DFT results

KTlSe3(111) surface [Cmc21, #36] was studied in r²SCAN, where its surface formation energy equals 0.2 J/m².
Na3LaO3(100) surface [Pm-3m, #221] was studied in r²SCAN, where its surface formation energy equals 0.5 J/m².
Au2BrCl3(-111) surface [P-1, #2] was studied in r²SCAN+rVV10, where its surface formation energy equals 0.2 J/m².
Within r²SCAN+rVV10, the (111) surface of AsSeS [C2/m] (remark: perhaps lowered by a distortion) is found to have a surface formation energy of 0.1 J/m².
The (100) surface of HgZn2SeS2 [Cmc21] was studied in r²SCAN+rVV10, where its surface formation energy equals 0.4 J/m².
The (201) surface of BaPt2As2 [P4/nmm] was studied in r²SCAN, where its surface formation energy equals 0.6 J/m².
Within r²SCAN+U, the (311) surface of MnRh2O4 [Fd-3m] (remark: may be polar) is found to have a surface formation energy of 1.8 J/m².
Within r²SCAN+rVV10, the (401) surface of As2TeSe2 [C2/m] is found to have a surface formation energy of 0.2 J/m².
Within r²SCAN, lanthanum yttriate(101) surface [Ibca, #73] is found to have a surface formation energy of 1.1 J/m².
Hg4TeS3(120) surface [Pmn21, #31] was studied in r²SCAN+rVV10 (remark: perhaps lowered by a distortion), where its surface formation energy equals 0.3 J/m².
The (11-1) surface of Pt2SnSb3 [P21] was studied in r²SCAN, where its surface formation energy equals 0.9 J/m².
Within r²SCAN+rVV10, Sn5S6(110) surface [C2/m, #12] is found to have a surface formation energy of 0.2 J/m².